monoclinic ordered BeBr₁.₅Cl₀.₅ [Cm]; rev-vdW-DF2; electron band mass: 0.35 m0
fcc metallic rhodium; PET-OMAD-S (machine-learned potential); isotropic aggregate V_P: 6.355 km s⁻¹; speed of sound (shear waves, polycrystal): 3.745 km s⁻¹; elastic-constant Debye temperature T_D: 519.2 K; vs observed: longitudinal speed of sound = 6190 m/s (fcc, 293 K), transverse speed of sound = 3470 m/s, Debye temperature = 500 K (fcc, calorimetric, low-temperature limit)
monoclinic BiSbSeTe₂ [Cm]; HSE06@PBE; calculated widest gap in the density of states around E_F: 0.342 eV; calculated energy gap between occupied and unoccupied states: 0.342 eV
Si [Ia-3], (001) surface, 13.3 Å film, hydrogen-capped; PBE; VBM depth below vacuum: 4.24 eV